Calculated properties

- Ca2Pd6Sn (P-3m1): r²SCAN ΔH_f -0.61 eV/atom
- Pd4SnAs (Pnma): r²SCAN ΔH_f -0.46 eV/atom